| compound | system | functional | remark | reaction energy per molecule relative to the uncoated surface and gas-phase molecules (negative = favorable) [eV] | area-normalised energy of reaction between the uncoated substrate and the vapour (negative when exothermic) [eV/nm²] | WF of the uncoated surface [eV] |
|---|---|---|---|---|---|---|
| bare Cu(111) surface | ordered monolayer of the phosphonic acid C18H39O3P (R-PO(OH)2 → RPO3H* + ½ H2, R = octadecyl), molecules packed at 4.55 per nm², 1 to a cell | rev-vdW-DF2 | not checked against measurements | -2.73 | -12.4 | 5.08 |